First-principles data

r²SCAN predicts that BaCa2MgPt (space group P4/mmm) has a magnitude of CQ(Mg) of 16.4 MHz and a frequency of the uppermost Mg NQR line of 4.91 MHz.
r²SCAN predicts that dysprosium (Dy) (space group Im-3m) has a Bader volume averaged over Dy sites of 32.0 Å³.
r2SCAN+rVV10 gives GaLaOSr2 (space group P4/mmm) a resistivity × MFP, worst axis of 137 ×10⁻¹⁶ Ω m².
r2SCAN + spin-orbit coupling gives CdCs4Sn2Zn (space group C2/m) a valence-band spin splitting of 0.00 meV, a spin-splitting parameter α of the valence band of 0.00 eV Å, a spin splitting of the conduction band of 0.00 meV and a CB spin-splitting coefficient α of 0.00 eV Å.